First-principles data

Compound, Case, Functional, Remark, Result
"Ge(100)-(2×1), with one Br on each dimer atom", "etch step (*Ge)2(*GeBr)GeBr + Br2(g) → (*Ge)2GeBr2 + *GeBr2 (Br2 breaking the Ge-Ge dimer bond), 1.28 nm² cell", r²SCAN+rVV10, -, change in outward dipole moment per cell from the initial surface to the adsorbed products 0.02 e Å
a-SiO2 surface with OH coverage of 4.1 nm⁻², "etch step (*O)3Si(OH) + H2O(g) + NH3(g) → (*O)2Si(OH)2 + *OH + NH3(g) (H2O breaking the Si-O back bond, with NH3 as the proton's relay), Si center with Si-O distances of 1.59, 1.62, 1.64 and 1.65 Å before reaction, 1.62 Å bond cleaved, 1.45 nm² simulation cell", r²SCAN+rVV10, "one patch of a glass that a learned potential made; one site of one small amorphous model; the surface is metastable, as it has a lower form", "change in supercell dipole along the outward surface normal, from the pre-reaction surface to the post-reaction surface free of gaseous products 0.03 e Å"
F-terminated Si(110) (one F per surface Si atom), "etch step (*Si)(*SiF)2SiF + HF(g) → (*Si)(*SiF)SiF2 + *SiHF (HF breaking the Si-Si chain bond), in-plane cell area of 1.25 nm²", r²SCAN+rVV10, -, "Δμz per cell (TS − initial surface, z pointing out of the surface) -0.03 e Å; Hirshfeld charge on the reacting F atom at the transition state -0.12 e; Hirshfeld charge on the reacting H atom at the transition state 0.05 e; change in outward dipole moment per cell from the initial surface to the adsorbed products -0.03 e Å"
"fluorinated β-Ga2O3(010), with 2.9 terminal F and 8.7 bridging F per nm²", "etch step HF(g) → F (on 1 Ga) + H (on 1 O) (HF splitting its H-F bond, starting over Ga and O), in-plane cell area of 1.37 nm²", r²SCAN+rVV10, "the surface is metastable, as it has a lower form", change in outward dipole moment per cell from the initial surface to the adsorbed products -0.06 e Å
clean GaP(001)-2×4 with mixed dimers, "reaction InCl(g) → InCl* (adsorption of a growth species), 2.36 nm² cell", r²SCAN+rVV10, -, "change in the cell's outward dipole (with the molecule adsorbed, from the slab before adsorption) -0.09 e Å"
amorphous Si3N4 with 4.3 NH2 and 4.3 NH per nm², "etch step (*N)2SiF2 + HF(g) → (*N)SiF3 + *NH (HF breaking the Si-N back bond; once the site has reacted with 1 HF), at the Si that starts bonded to F at 1.59, F at 1.61, N at 1.73 and N at 1.75 Å, whose 1.73 Å bond breaks, 1.16 nm² cell", r²SCAN+rVV10, "its edge-sharing tetrahedra may be unusually reactive; one patch of a glass that a learned potential made; one site of one small amorphous model; the surface is metastable, as it has a lower form", change in outward dipole moment per cell from the initial surface to the adsorbed products 0.02 e Å
adsorbate-free InP(110), "reaction SiH4(g) → SiH3* + H* (dissociative adsorption; SiH3 goes to the P atom and H to the In atom) at two bonded surface atoms (bare In and bare P), simulation cell of area 1.47 nm²", r²SCAN+rVV10, -, "change in the supercell dipole moment along the outward surface normal from the pre-reaction surface to the TS -0.09 e Å; change in the cell's outward dipole (with the products adsorbed, from the surface before the step) 0.03 e Å"
"GaN(10-10), with one OH on each top Ga and one H on each top N", "etch step *Ga + *OH + HBr(g) → *Ga-Br + H2O(g) (HBr turning OH into H2O), 0.99 nm² cell", r²SCAN+rVV10, -, "change in supercell dipole along the outward surface normal, from the pre-reaction surface to the post-reaction surface free of gaseous products -0.14 e Å"
"4H-SiC(0001), with one H on each top Si atom", "etch step (*C)3SiH + H2O(g) → (*C)2SiH(OH) + *CH (H2O breaking the Si-C back bond), 0.98 nm² cell", r²SCAN+rVV10, on the hexagonally stacked one of this polytype's two terraces, change in outward dipole moment per cell from the initial surface to the adsorbed products 0.21 e Å
amorphous InGaZnO4 with no terminating surface groups, "reaction H2O → OH* + H* (dissociative adsorption), simulation cell of area 1.16 nm²", r²SCAN+rVV10, one patch of a glass that a learned potential made, "change in the cell's outward dipole (with the products adsorbed, from the surface before the step) 0.44 e Å"
AlN(10-10) with all outermost Al and N atoms singly capped by F and H respectively, "etch step *NH + HBr(g) → Br (on 1 Al) + *NH-H (HBr splitting its H-Br bond), in-plane cell area of 0.93 nm²", r²SCAN+rVV10, -, change in outward dipole moment per cell from the initial surface to the adsorbed products -0.10 e Å
adsorbate-free GaP(110), "reaction Si (adatom) + Ga (top layer) → Si (top layer) + Ga (adatom) (incorporation of an adatom), simulation cell of area 1.25 nm²", r²SCAN+rVV10, -, "change in the cell's outward dipole (with Si in the top layer, and the Ga atom that it displaced as an adatom nearby, from the slab with Si as an adatom) 0.04 e Å"
H-terminated Si0.5Ge0.5(100)-(2×1) with one H per dimer atom, "etch step (*GeH)(*Si)2Si(OH) + H2O(g) → (*Si)2Si(OH)2 + *GeH2 (H2O breaking the Si-Ge dimer bond), reacting Si initially bonded to O (1.66 Å), Si (2.35 Å), Si (2.36 Å) and Ge (2.47 Å), breaking the 2.47 Å bond, cell area 1.22 nm²", r²SCAN+rVV10, one random arrangement of the alloy, "Δμz per cell (TS − initial surface, z pointing out of the surface) 0.32 e Å; Hirshfeld charge on the reacting Ge atom at the transition state -0.05 e; Hirshfeld charge on the reacting Si atom at the transition state 0.24 e; Hirshfeld charge on the reacting O atom at the transition state -0.13 e; Hirshfeld charge on the reacting H atom at the transition state 0.14 e; change in outward dipole moment per cell from the initial surface to the adsorbed products -0.03 e Å"